Computed values

crystal  space group  method  remark  ΔEf [eV atom⁻¹]  measured
anti-CdI2-type dititanium oxide  -  SevenNet-l3i5 (machine-learned potential)  -  -1.84  -
FeN  I4/mmm  RPA@PBEsol  doubtful: it includes the strain energy of another functional's geometry  0.27  -
hexagonal GeNi2Zr  P63/mmc, no. 194  LDA  doubtful: it includes the strain energy of another functional's geometry  -0.70  -
tetragonal Ge4O5Sn  I4, no. 79  MACE-MPA-0 (machine-learned potential)  -  -1.06  -
orthorhombic As2HfSn2Zr  Ima2, no. 46  r²SCAN  -  -0.56  -
orthorhombic Au2Zr  Cmmm, no. 65  r²SCAN  -  -0.58  -
rhombohedral BiCsNaTl  R3m, no. 160  r²SCAN  -  -0.40  -
Sc2SbS  Pmmn  HSE06  -  -1.51  -
ε-indium monoselenide  -  vdW-DF3-opt2  -  -0.48  InSe (phase not stated): formation enthalpy = -118 kJ/mol (298.15 K)
tetragonal Ag2BaSbSi  I4mm, no. 107  r²SCAN-L  -  -0.40  -
Cu2ZnTiS2Se2  Aem2  PBEsol  -  -0.60  -
Ag4Al5  P-1  HSE06  -  -0.02  -
monoclinic Ba2Cu2HfS5  C2/m, no. 12  MS0  doubtful: it includes the strain energy of another functional's geometry  -1.53  -
antiperovskite Ca3OSn  -  optB88-vdW  -  -1.90  -
orthorhombic Cd2CuGaS4  Pmn21, no. 31  r²SCAN  -  -0.74  -
V4N3  I4/mmm  PBEsol  -  -1.19  -